Computed values

HSE gives a (11-20) slab of Si2GeSn (#160) (H-terminated 8.2 Å slab) an ionization potential of 4.95 eV. r²SCAN gives a (010) slab of ZrO2 (#62) (film 6.0 angstroms in thickness) an ionization potential of 7.72 eV.